With DFT-HSE06, we obtain for Li2C6(CO3) (P-3c1, trigonal) a calculated band gap of 0.1 eV.